DFT results

- RbSnInBr4Cl2 (C2): optPBE-vdW volume per atom 37.1 A^3/atom